Calculated properties

HSE12s gives the (100) Ni8PtCo4 surface in C2/m, no. 12 (3.9 Å thick) (remark: doubtful: it includes the strain energy of another functional's geometry) a surface energy of 1.25 J/m2.

rMS-RPBEl gives the (010) PbCs2SbH surface in P2_1/m, no. 11 (7.0 Å thick) (remark: doubtful: it includes the strain energy of another functional's geometry) a surface energy of 0.16 J/m2.

r²SCAN gives the (001) Ag2Au5 surface in C2/c, no. 15 (7.5 Å thick) a surface energy of 1.08 J/m2.

GGA-PBEsol predicts that the (010) ordered In0.5Al0.5P0.5As0.5 surface in Cm, no. 8 (6.1 Å thick) has a surface energy of 0.77 J/m2.

r²SCAN gives the (010) CuAgCa4N2 surface in Amm2, no. 38 (8.8 Å thick) a surface energy of 1.08 J/m2.

PET-OMat-S (machine-learned potential) predicts that the (11-20) NiHfGe surface in P6_3mc, no. 186 (8.1 Å thick) has a surface energy of 1.94 J/m2.

r2SCAN+D4 predicts that the (11-20) Ga2AgAu4La surface in R-3m, no. 166 (8.9 Å thick) has a surface energy of 1.07 J/m2.

GGA-PBEsol gives the (110) AuO surface in I4_1/a, no. 88 (4.8 Å thick) a surface energy of 0.82 J/m2.

HSE predicts that the (11-20) V2Ti2CN3 surface in R-3m, no. 166 (4.4 Å thick) (remark: doubtful: it includes the strain energy of another functional's geometry) has a surface energy of 2.83 J/m2.

HSE predicts that the (001) surface of CdSn4Te5 in I4/mmm (15.5 Å film) (remark: doubtful: it includes the strain energy of another functional's geometry) has a surface energy of 0.18 J/m2.

r²SCAN predicts that the (100) surface of Al4Si in I4/m (12.5 Å film) has a surface energy of 1.05 J/m2.

GGA-PBEsol predicts that the (100) surface of SrZn3 in Pmmn (4.3 Å film) has a surface energy of 0.88 J/m2.

SevenNet-l3i5 (machine-learned potential) predicts that the (100) ordered Mg0.25Zn0.75O surface in Cmcm, no. 63 (7.8 Å thick) has a surface energy of 2.43 J/m2.

HSE gives the (001) AuPt5Ca6 surface in Immm, no. 71 (22.0 Å thick) (remark: doubtful: it includes the strain energy of another functional's geometry) a surface energy of 0.78 J/m2.

r²SCAN gives the (110) NiMoTiHf surface in P4mm, no. 99 (11.2 Å thick) a surface energy of 2.22 J/m2.

PET-OMAD-S (machine-learned potential) predicts that the (110) AgY2Se surface in Cmcm, no. 63 (11.7 Å thick) has a surface energy of 1.08 J/m2.

SCAN+rVV10 predicts that the (010) Mg3S2Se surface in Cc, no. 9 (12.2 Å thick) has a surface energy of 0.69 J/m2.

PET-MAD-S 1.6 (machine-learned potential) gives the (10-10) surface of La6In2Al in P-62m (21.9 Å film) a surface energy of 0.90 J/m2.

GGA-PBEsol predicts that the (100) UO3 surface in P2_12_12_1, no. 19 (7.8 Å thick) has a surface energy of 0.65 J/m2.

GGA-PBEsol predicts that the (010) surface of Y2NiGe6 in Amm2 (7.9 Å film) has a surface energy of 1.16 J/m2.

HSEsol gives the (010) Y6P5As surface in C2/m, no. 12 (6.0 Å thick) (remark: doubtful: it includes the strain energy of another functional's geometry) a surface energy of 1.84 J/m2.

HSE predicts that the (100) surface of SrPd2InSn in P4/nmm (4.7 Å film) (remark: doubtful: it includes the strain energy of another functional's geometry) has a surface energy of 0.80 J/m2.

PET-MAD-S 1.6 (machine-learned potential) predicts that the (110) SnPd5 surface in C2/m, no. 12 (10.8 Å thick) has a surface energy of 1.63 J/m2.

r²SCAN gives the (110) Al2CuIr surface in Cmme, no. 67 (4.3 Å thick) a surface energy of 1.76 J/m2.

r2SCAN+SOC predicts that the (110) PtRu3GeSi3 surface in P4mm, no. 99 (10.6 Å thick) (remark: doubtful: it includes the strain energy of another functional's geometry) has a surface energy of 0.87 J/m2.

r2SCAN+D4 predicts that the (100) Ag2La4O surface in I4/mmm, no. 139 (12.4 Å thick) has a surface energy of 0.97 J/m2.

PET-OMat-S (machine-learned potential) predicts that the (110) CuPdTiHf surface in P4mm, no. 99 (4.5 Å thick) has a surface energy of 1.60 J/m2.

r2SCAN+SOC predicts that the (100) surface of GaAl4As2Sb3 in I-4m2 (6.3 Å film) (remark: doubtful: it includes the strain energy of another functional's geometry) has a surface energy of 0.71 J/m2.

r2SCAN+rVV10 gives the (100) Bi2CoHf4 surface in I4/mcm, no. 140 (10.9 Å thick) a surface energy of 1.51 J/m2.

HSE gives the (100) InTlSe surface in C2/m, no. 12 (16.2 Å thick) (remark: doubtful: it includes the strain energy of another functional's geometry) a surface energy of 0.15 J/m2.

HSE gives the (100) surface of Cs3AgF4 in Immm (6.0 Å film) a surface energy of 0.31 J/m2.

r²SCAN gives the (100) InAg8 surface in I4/mmm, no. 139 (17.3 Å thick) a surface energy of 1.00 J/m2.